| compound | space group | case | functional | remark | result |
|---|---|---|---|---|---|
| Mn3GaC | Pm-3m | - | r²SCAN + SOC | - | orbital moments (spins along c, Mn) 0.007 μB; orbital moments (spins along c, Ga) -0.002 μB; orbital moments (spins along a, Mn) 0.009 μB; orbital moments (spins along a, Ga) -0.001 μB |
| W₆Ni₆C | Fd-3m | - | r2SCAN | - | lowest plasmon 21.87 eV |
| Sr₈NiPd₂ | C2/m | - | r²SCAN+rVV10 | - | quadrupole coupling size (Pd) 102 MHz; highest NQR line (Pd) 29.2 MHz |
| PbBi₂Te₄/MoTe₂ vdW heterojunction | - | - | r²SCAN+rVV10 with HSE06 band edges | unreliable, as it has next to no gap; this method failed a lab check: barrier for holes | hole barrier from the lower sheet into the upper 0.361 eV |
| Ti₅MnFe₄ | P4/mmm | - | r²SCAN + SOC | - | magnetic anisotropy constant -0.030 MJ/m³; magnetic anisotropy energy -0.024 meV per magnetic atom |
| Sr2ZnIrO6 | P-1 | 193Ir Mössbauer spectrum | r2SCAN | - | quadrupole splitting (Ir) 0.30 mm/s; field gradient Vzz (Ir) 1.96 ×10²¹ V/m²; field gradient's asymmetry (Ir) 0.07 |
| Rh₈Pt₂Al | C2/m | - | r2SCAN | - | field gradient Vzz (Pt) -1.90 ×10²¹ V/m²; field gradient's asymmetry (Pt) 0.39 |
| Mo₂FePt | Pmmm | - | r²SCAN + SOC | - | orbital moments (spins along b, Fe) 0.036 μB |
| BaLa₂Rh | R3m | - | r2SCAN | - | states at the Fermi level per eV per atom of its element (Ba 5d) 0.88; states at the Fermi level per eV per atom of its element (La 5d) 0.72; states at the Fermi level per eV per atom of its element (La 4f) 0.063; states at the Fermi level per eV per atom of its element (Rh 4d) 0.071 |
| Cs₄Mn₂PdF₁₂ | I4₁/amd | - | r²SCAN + SOC | - | orbital moments (spins along c, Mn) -0.004 μB |
| tetragonal PbClF (001)/tetragonal PrOI (001) heterojunction | - | - | r²SCAN+rVV10 with HSE06 band edges | 4f levels left out; this method missed its lab check | conduction offset (film less substrate) -1.01 eV |
| BaAuZn | C2/m | 197Au Mössbauer spectrum | r2SCAN | - | quadrupole splitting (Au) 2.01 mm/s; field gradient Vzz (Au) 18.7 ×10²¹ V/m²; field gradient's asymmetry (Au) 0.30 |